First-principles data

We ran r²SCAN+rVV10 on Zr2PbC (P63/mmc) and found that its interfacial adhesion work W_adh with Zn(0001) at the r²SCAN+rVV10 level is 3.00 J/m2 and its ratio of work of adhesion to work of cohesion for the interface with Zn(0001) (DFT, r2SCAN+rVV10) is 2.521.